Simulation summary

* PbSnZr$_2$O$_6$ [P4/mmm]: vdW-DF-cx calculated energy gap 2.02 eV